compound & space group & theory & remark & magnetic moment [Bohr magnetons per atom] \\
\hline
Pa2TcGa & #225 & r²SCAN & - & 0.00 \\
SrMo$_2$O$_6$ & C2/m & r²SCAN & - & 0.00 \\
CeMnCl$_3$F$_3$ & Cc & r2SCAN+U & - & 0.62 \\
ringwoodite (Mg$_2$SiO$_4$) & - & HSEsol & - & 0.00 \\
BaBiO3 & Pm-3m & r²SCAN & - & 0.00 \\
Ti$_4$Mn$_4$AlH$_2$ & Cmcm & r²SCAN & the magnetic order is undecided & 0.65 \\
AuRhGe$_2$S$_6$ & P2$_1$/c & r2SCAN+rVV10 & - & 0.00 \\
Cd$_3$NiCr$_8$S$_{16}$ & Cmc2$_1$ & r²SCAN & - & 0.79 \\
CoPd$_7$Ga$_4$ & Pm & LDA & the magnetic order is undecided & 0.00 \\
Ru2P2S & P-3m1 & r2SCAN+rVV10 & - & 0.00 \\
LaMg$_2$MnGaP$_4$ & P3m1 & r2SCAN+rVV10 & - & 0.00 \\
Sb$_2$SiSe$_5$ & P$\bar{1}$ & HSE06+D3 & - & 0.00 \\